Calculated properties

r²SCAN predicts that ilmenite-type LiTaO$_{3}$ (space group R-3) has a main component V$_{zz}$ of the EFG tensor at Li of 0.066 ×10²¹ V/m², a η$_{Q}$(Li) of 0.00, an unsigned quadrupole coupling constant (QCC) of Li of 0.063 MHz, a position of the highest-frequency peak in the lithium NQR spectrum of 0.032 MHz, a main component V$_{zz}$ of the EFG tensor at Ta of 17.3 ×10²¹ V/m² and a η$_{Q}$(Ta) of 0.00.

r2SCAN+rVV10 predicts that C₁₆H₂₀AuN₄NaO₄S₆ (space group P1̄, no. 2) has a main component V$_{zz}$ of the EFG tensor at Na of 0.50 ×10²¹ V/m², a η$_{Q}$(Na) of 0.79, an unsigned quadrupole coupling constant (QCC) of Na of 1.25 MHz and a position of the highest-frequency peak in the sodium NQR spectrum of 0.685 MHz.

r²SCAN predicts that Ti5B2Se (space group I4/mcm) has a main component V$_{zz}$ of the EFG tensor at B of 0.39 ×10²¹ V/m², a η$_{Q}$(B) of 0.45, an unsigned quadrupole coupling constant (QCC) of B of 0.387 MHz, a position of the highest-frequency peak in the boron NQR spectrum of 0.200 MHz, a main component V$_{zz}$ of the EFG tensor at Se of 7.36 ×10²¹ V/m² and a η$_{Q}$(Se) of 0.00.

r²SCAN gives La2Pd2Ge3 (space group Cmcm) a main component V$_{zz}$ of the EFG tensor at Pd of -1.69 ×10²¹ V/m², a η$_{Q}$(Pd) of 0.66, an unsigned quadrupole coupling constant (QCC) of Pd of 27.0 MHz and a position of the highest-frequency peak in the palladium NQR spectrum of 7.55 MHz.

r²SCAN gives LiTl$_{3}$Te$_{2}$S$_{6}$ (space group C2/m) a main component V$_{zz}$ of the EFG tensor at Li of -0.035 ×10²¹ V/m², a η$_{Q}$(Li) of 0.32, an unsigned quadrupole coupling constant (QCC) of Li of 0.034 MHz, a position of the highest-frequency peak in the lithium NQR spectrum of 0.017 MHz, a main component V$_{zz}$ of the EFG tensor at Te of -2.59 ×10²¹ V/m² and a η$_{Q}$(Te) of 0.27.

r²SCAN predicts that Na$_{5}$PS$_{4}$F$_{2}$ (space group Amm2) has a main component V$_{zz}$ of the EFG tensor at P of 0.71 ×10²¹ V/m², a η$_{Q}$(P) of 0.25, a main component V$_{zz}$ of the EFG tensor at F of 1.13 ×10²¹ V/m² and a η$_{Q}$(F) of 0.61.

r²SCAN gives KMg$_{3}$In$_{2}$ (space group Immm) a main component V$_{zz}$ of the EFG tensor at K of 1.28 ×10²¹ V/m², a η$_{Q}$(K) of 0.45, an unsigned quadrupole coupling constant (QCC) of K of 1.86 MHz and a position of the highest-frequency peak in the potassium NQR spectrum of 0.960 MHz.

r²SCAN predicts that Ba3CrN3 (space group P63/m) has a main component V$_{zz}$ of the EFG tensor at Ba of 5.47 ×10²¹ V/m², a η$_{Q}$(Ba) of 0.30, an unsigned quadrupole coupling constant (QCC) of Ba of 31.2 MHz, a position of the highest-frequency peak in the barium NQR spectrum of 15.8 MHz, a main component V$_{zz}$ of the EFG tensor at Cr of 12.8 ×10²¹ V/m² and a η$_{Q}$(Cr) of 0.00.

r²SCAN gives InSn$_{3}$ (space group Immm) a main component V$_{zz}$ of the EFG tensor at In of -4.50 ×10²¹ V/m², a η$_{Q}$(In) of 0.43, an unsigned quadrupole coupling constant (QCC) of In of 84.0 MHz and a position of the highest-frequency peak in the indium NQR spectrum of 13.8 MHz.

r²SCAN gives Ni$_{2}$Pt$_{3}$ (space group R-3m) a main component V$_{zz}$ of the EFG tensor at Ni of -2.10 ×10²¹ V/m², a η$_{Q}$(Ni) of 0.00, an unsigned quadrupole coupling constant (QCC) of Ni of 8.22 MHz and a position of the highest-frequency peak in the nickel NQR spectrum of 4.11 MHz.

r2SCAN+U gives NiP$_{3}$O$_{9}$ (space group P-1) a main component V$_{zz}$ of the EFG tensor at Ni of 1.21 ×10²¹ V/m², a η$_{Q}$(Ni) of 0.25, an unsigned quadrupole coupling constant (QCC) of Ni of 4.74 MHz and a position of the highest-frequency peak in the nickel NQR spectrum of 2.40 MHz.

r²SCAN predicts that V$_{4}$AlC$_{2}$Sb (space group P-6m2) has a main component V$_{zz}$ of the EFG tensor at Sb of -24.4 ×10²¹ V/m², a η$_{Q}$(Sb) of 0.03, an unsigned quadrupole coupling constant (QCC) of Sb of 320 MHz and a position of the highest-frequency peak in the antimony NQR spectrum of 96.1 MHz.